Computed values

Calculations on AuCo4GaS8 (#216) with DFT-PBE yield an energy of formation of -0.43 eV per atom.
With PET-MAD-S 1.6+D3(BJ) (machine-learned potential), we obtain for ordered AlP0.25As0.5Sb0.25 (#38) an energy of formation of -0.49 eV per atom.
Calculations on SiNb2N3 (P-3m1) with DFT-PBE yield an energy of formation of -0.67 eV per atom.
With DFT (r2SCAN), we obtain for ZnGeN2 (P3m1) (remark: doubtful: it includes the strain energy of another functional's geometry) an energy of formation of -0.11 eV per atom.
Calculations on Mg3Zn5O8 (P3m1) (P3m1 order with 12% unlike pairs) with rSCAN (remark: doubtful: it includes the strain energy of another functional's geometry) yield an energy of formation of -2.15 eV per atom.
With DFT-PBE, we obtain for Au3Sn (#187) (remark: doubtful: it includes the strain energy of another functional's geometry) an energy of formation of 0.13 eV per atom.
Calculations on SrVAs2 (#139) with optB88-vdW (remark: doubtful: it includes the strain energy of another functional's geometry) yield an energy of formation of -0.72 eV per atom.
With DFT (r2SCAN), we obtain for Ta4BC (#125) an energy of formation of -0.39 eV per atom.
With DFT-PBEsol, we obtain for argutite (GeO2) an energy of formation of -1.74 eV per atom. Measurements on GeO2 (P42/mnm) find a formation enthalpy of -580.2 kJ/mol, or -2.0045 eV/atom (crII, 298.15 K).
Calculations on TiAg3Al8 (#21) with MACE-MPA-0 (machine-learned potential) yield an energy of formation of 0.05 eV per atom.
Calculations on ZrCr2Nb2N5 (Imm2) with DFT (r2SCAN) (remark: not the ground state; doubtful: it includes the strain energy of another functional's geometry) yield an energy of formation of -1.13 eV per atom.
With WC, we obtain for Cr5B2Si (#140) (remark: doubtful: it includes the strain energy of another functional's geometry) an energy of formation of -0.41 eV per atom.
Calculations on ordered CdSe0.5Te0.5 (#3) with MACE-MPA-0 (machine-learned potential) yield an energy of formation of -0.44 eV per atom.
Calculations on AuCu3O8 (#38) with PBE+D3 (remark: doubtful: it includes the strain energy of another functional's geometry) yield an energy of formation of 0.01 eV per atom.
With revTPSS, we obtain for ordered RuGe0.25Si0.75 (#146) an energy of formation of -0.64 eV per atom.
Calculations on ScNbO4 (P-4m2) with DFT-PBE yield an energy of formation of -2.94 eV per atom.
Calculations on ZrAlB4 (Pmmm) with RPBE (remark: doubtful: it includes the strain energy of another functional's geometry) yield an energy of formation of -0.45 eV per atom.
With DFT-PBE, we obtain for In5AlP2As4 (#6) an energy of formation of -0.27 eV per atom.
With DFT-PBEsol, we obtain for ordered KTa0.5Nb0.5O3 (#38) an energy of formation of -2.68 eV per atom.
With DFT-PBE, we obtain for ordered Cd0.75Zn0.25Te (#156) an energy of formation of -0.44 eV per atom.
Calculations on CdGa2As2 (#65) with DFT-PBE (remark: doubtful: it includes the strain energy of another functional's geometry) yield an energy of formation of 0.17 eV per atom.
With PET-OMAD-S (machine-learned potential), we obtain for ordered CdS0.4Se0.2Te0.4 (#119) an energy of formation of -0.49 eV per atom.
Calculations on Al3NP2 (P3m1) with DFT-PBE yield an energy of formation of -0.59 eV per atom.
Calculations on Nd2Mn6Fe6P7 (#174) with DFT-PBE yield an energy of formation of -0.64 eV per atom.
Calculations on CuScF2Cl2 (#99) with PBE+D3(BJ) yield an energy of formation of -2.18 eV per atom.
Calculations on ScPbSe2I (I-4m2) with DFT (r2SCAN) yield an energy of formation of -1.14 eV per atom.
With DFT-PBE, we obtain for ordered Ba2Hf0.5Zr0.5NbO6 (#123) an energy of formation of -3.05 eV per atom.
Calculations on ordered In0.5Ga0.5P0.5As0.5 (#24) with DFT (r2SCAN) yield an energy of formation of -0.42 eV per atom.
With PET-OMat-S (machine-learned potential), we obtain for ZrSi4CGe4 (R3m) (remark: doubtful: it includes the strain energy of another functional's geometry) an energy of formation of 0.23 eV per atom.
With MS2, we obtain for Pb4SSe3 (P4/mmm) (remark: doubtful: it includes the strain energy of another functional's geometry) an energy of formation of -0.51 eV per atom.
Calculations on VGeSn (Fdd2) with AM05 yield an energy of formation of 0.02 eV per atom.
With DFT (r2SCAN), we obtain for WTiTe4 (#8) (remark: doubtful: it includes the strain energy of another functional's geometry) an energy of formation of -0.33 eV per atom.